{"compound": "methylated amorphous SiO2 with 2.8 × 10¹⁴ Si-CH3/cm² and 1.4 × 10¹⁴ OH/cm² (SiOCH model)", "system": "reaction [C4H10O3P]* + Ru(tmm)(CO)3 → [C4H10O3P]Ru(tmm)(CO)2* + CO (Ru(tmm)(CO)3 = tricarbonyl(trimethylenemethane)ruthenium) at a full inhibitor layer of butylphosphonic acid (bound by BuPO3H2 + OH* → PC4H10O3* + H2O; 0.7 per nm²), 1.45 nm² cell, gas at 10 Pa", "method": "transition-state theory on rev-vdW-DF2//r²SCAN+rVV10", "remark": "not checked against measurements; an unconfirmed saddle; one patch of a glass that a learned potential made; the slab may have a lower form; with estimated vibrations", "log10(r_net / s⁻¹) per site at 150 °C, competing reactions neglected": -17.0, "log10(r_net / s⁻¹) per site at 250 °C, competing reactions neglected": -13.9, "log10(r_net / s⁻¹) per site at 350 °C, competing reactions neglected": -11.7}